Calculated properties

According to r²SCAN, orthorhombic Ga₂Na₂GeS₆ [Fdd2] has a NN Ge–S separation of 2.21 Å, a NN Ga–S separation of 2.25 Å and a NN Na–S separation of 2.81 Å.
At the r²SCAN level, monoclinic TaMgLaSrO₆ [Pc] shows a NN Ta–O separation of 1.97 Å, a NN Mg–O separation of 2.08 Å, a NN La–O separation of 2.41 Å and a NN Sr–O separation of 2.50 Å.
At the r2SCAN+rVV10 level, orthorhombic NiTaTe₂ [Pmna] shows a smallest nickel–nickel separation d_min of 2.48 Å, a NN Ni–Te separation of 2.55 Å and a NN Ni–Ta separation of 2.64 Å.
According to r²SCAN, hexagonal YInO₃ (yttrium indium oxide) [P6₃/mmc] has a NN In–O separation of 2.10 Å and a NN Y–O separation of 2.32 Å.